Computed values

## CuVSSe (space group Pmm2, No. 25), +1% biaxial strain in the (001) plane
LAK results
DOS within ~0.2 eV of E_F: 0.172 states/eV per atom
Fermi velocity averaged over the Fermi surface: 2.972 10⁵ m/s
spin polarization near E_F: 100 %
highest spin moment of any atom: 2.001 μB

## TaNbP₂ (space group Pmm2, No. 25), +2% uniaxial strain along [010]
revPBE results
remark: doubtful
DOS within ~0.2 eV of E_F: 0.106 states/eV per atom

## LiCuO4 (space group Amm2)
PBEsol results
DOS within ~0.2 eV of E_F: 0.671 states/eV per atom

## Pb₂FeHgO₄ (space group P4/mmm, No. 123)
PBEsol results
DOS within ~0.2 eV of E_F: 0.311 states/eV per atom
spin polarization near E_F: -73.02 %
highest spin moment of any atom: 2.317 μB

## NiSbTe₄ (space group P2/m, No. 10), -1.6% uniaxial strain along [100]
PBE+D3(BJ) results
DOS within ~0.2 eV of E_F: 0.593 states/eV per atom

## PbCuH₄ (space group P4/mmm, No. 123), on the lattice of PbCdH4
PBE results
DOS within ~0.2 eV of E_F: 0.322 states/eV per atom

## simple cubic Sb
revPBE results
remark: doubtful
DOS within ~0.2 eV of E_F: 0.523 states/eV per atom

## Zr₂PtNiSi₄ (space group Pm, No. 6)
LDA results
DOS within ~0.2 eV of E_F: 0.353 states/eV per atom

## PbSrTa₂O₆ (space group P4/mmm, No. 123)
PBE results
remark: doubtful
DOS within ~0.2 eV of E_F: 0.382 states/eV per atom

## FeBrCl (space group P4/nmm, No. 129)
PBE results
remark: doubtful: the result may have an error that comes from the set-up or the analysis
DOS within ~0.2 eV of E_F: 1.765 states/eV per atom
spin polarization near E_F: -99.79 %

## delta-WN (space group P-6m2)
PBE results
DOS within ~0.2 eV of E_F: 0.496 states/eV per atom
Fermi velocity averaged over the Fermi surface: 7.323 10⁵ m/s
VRH shear modulus G: 166.6 GPa
Young's modulus (Voigt–Reuss–Hill average): 435.9 GPa
VRH Poisson's ratio: 0.308
longitudinal sound velocity v_l (polycrystalline): 6.121 km s⁻¹
experiment: WN (phase not stated): Young's modulus 390 GPa (single crystal)

## LaNiIn2 (space group Cmmm), +2.25% shear strain between [001] and [100]
LDA results
DOS within ~0.2 eV of E_F: 0.705 states/eV per atom

## 2H-Au
optB88-vdW results
remark: doubtful
DOS within ~0.2 eV of E_F: 0.297 states/eV per atom

## BeSnCTe (space group R3m, No. 160)
rev-vdW-DF2 results
DOS within ~0.2 eV of E_F: 0.565 states/eV per atom
Fermi velocity averaged over the Fermi surface: 7.066 10⁵ m/s

## HfTiIr₂Si₄ (space group Pm, No. 6), -3% uniaxial strain along [010], other dimensions held
PBEsol results
DOS within ~0.2 eV of E_F: 0.544 states/eV per atom
E(ε) − E(0): 10.37 meV/atom
longitudinal stress in uniaxial tension (+) or compression (−): -7.480 GPa

## ScTaNO (space group P-6m2, No. 187)
PBE results
DOS within ~0.2 eV of E_F: 0.523 states/eV per atom

## TiNbGe4 (space group F222), at 10 GPa
PBE results
DOS within ~0.2 eV of E_F: 0.318 states/eV per atom

## ZrVS₂Se₂ (space group Pm, No. 6), +1% uniaxial strain along [001]
PBE+D3(BJ) results
DOS within ~0.2 eV of E_F: 0.477 states/eV per atom
spin polarization near E_F: 76.42 %
highest spin moment of any atom: 1.087 μB
E(ε) − E(0): 0.620 meV/atom
longitudinal stress in uniaxial tension (+) or compression (−): 1.087 GPa

## NiAg₂ (space group I4/mmm, No. 139)
revPBE results
remark: doubtful
DOS within ~0.2 eV of E_F: 0.759 states/eV per atom

## Mg₂Y (space group P6₃/mmc, No. 194)
LDA results
DOS within ~0.2 eV of E_F: 0.910 states/eV per atom

## W₃Mn₃Pt₂ (space group P-6m2, No. 187), +3% biaxial strain in the (11-20) plane, other dimensions held
LDA results
DOS within ~0.2 eV of E_F: 0.982 states/eV per atom

## TaMo₆ (space group Fmmm, No. 69), +2% uniaxial strain along [010]
PBE results
DOS within ~0.2 eV of E_F: 0.551 states/eV per atom
longitudinal stress in uniaxial tension (+) or compression (−): 5.322 GPa

## alpha-SnO (space group P4/nmm, No. 129), -1.6% biaxial strain in the (001) plane
PBE+D3(BJ) results
DOS within ~0.2 eV of E_F: 0.059 states/eV per atom
E(ε) − E(0): 5.224 meV/atom
direction-averaged in-plane stress σ_ip (positive for tension): -2.794 GPa

## NbWS₄ (space group Cm, No. 8), +1.8% shear strain between [001] and [010]
rev-vdW-DF2 results
DOS within ~0.2 eV of E_F: 0.455 states/eV per atom

## Re₂VS₄Se₂, two-dimensional structure, +1% biaxial strain in its plane
PBEsol results
DOS within ~0.2 eV of E_F: 0.350 states/eV per atom
E(ε) − E(0): 2.006 meV/atom
average in-plane stress σ_2D (+ tensile, − compressive): 1.257 N/m

## δ′-NbN (space group P6₃/mmc, No. 194)
SCAN results
DOS within ~0.2 eV of E_F: 0.177 states/eV per atom
Fermi velocity averaged over the Fermi surface: 4.631 10⁵ m/s

## Pt2Al3 (space group P-3m1)
TPSS results
DOS within ~0.2 eV of E_F: 0.175 states/eV per atom

## VMoN2 (space group P-6m2)
PBEsol results
DOS within ~0.2 eV of E_F: 0.612 states/eV per atom

## Pd₃Co₂NiSi₃ (space group Pm, No. 6)
LDA results
DOS within ~0.2 eV of E_F: 0.702 states/eV per atom

## WReS₄ (space group P-6m2, No. 187), at 1 GPa
r2SCAN+rVV10 results
DOS within ~0.2 eV of E_F: 0.365 states/eV per atom
spin polarization near E_F: 66.10 %
highest spin moment of any atom: 0.560 μB

## Se (space group C2/m, No. 12), at 3 GPa
PBE results
remark: doubtful
DOS within ~0.2 eV of E_F: 0.170 states/eV per atom

## rock-salt TiN
PBEsol results
DOS within ~0.2 eV of E_F: 0.403 states/eV per atom
VRH shear modulus G: 199.4 GPa
Young's modulus (Voigt–Reuss–Hill average): 489.9 GPa
elastic constant C11: 640.1 GPa
elastic constant C12: 131.1 GPa
elastic constant C44: 169.2 GPa
experiment: shear modulus 192 GPa (cubic), Young's modulus 450 GPa (298 K), C11 625 GPa (cubic), C12 171 GPa (cubic), C44 163 GPa (cubic)